Simulation summary

Substitutional palladium on the copper site in 3R-copper indium oxide (1 in 7) was studied in mBJ, where its calculated width of the largest electronic gap close to E$_F$ equals 0.371 eV and its calculated E$_{LUMO}$ − E$_{HOMO}$ equals 0.371 eV.
Substitutional silver on the zinc site in ZnN$_6$ (space group P1, triclinic) (1 in 4) was studied in HSE06, where its calculated width of the largest electronic gap close to E$_F$ equals 3.541 eV, its calculated E$_{LUMO}$ − E$_{HOMO}$ equals 1.136 eV, its net spin magnetic moment per cell equals 1 Bohr magnetons and its maximum spin magnetic moment on a single atom equals 0.368 Bohr magnetons.
Ge substituting for Se in chalcopyrite AgGaSe2 (space group I-42d) (25% Ge) was studied in revTPSS, where its calculated width of the largest electronic gap close to E$_F$ equals 0.209 eV and its calculated E$_{LUMO}$ − E$_{HOMO}$ equals 0.209 eV. Experimentally, undoped AgGaSe2 (I-42d) has a band gap of 1.8 eV.
Within HSE06, NiRu$_2$Ba$_3$O$_9$ (space group P$\bar{3}$m1, trigonal) (remark: not the ground state) is found to have a calculated width of the largest electronic gap close to E$_F$ of 1.814 eV, a calculated E$_{LUMO}$ − E$_{HOMO}$ of 1.814 eV and a maximum spin magnetic moment on a single atom of 1.784 Bohr magnetons.